Calculated properties

* Y$_{4}$Au$_{3}$Zn(110) surface (space group P4/mmm), 10.1 Å thick: r²SCAN surface energy 1.1 J/m2
* TaCu$_{5}$(101) surface (space group P4/mmm), 7.8 Å thick: r2SCAN+SOC density of states within about 0.2 eV of the Fermi level 0.429 states/eV per atom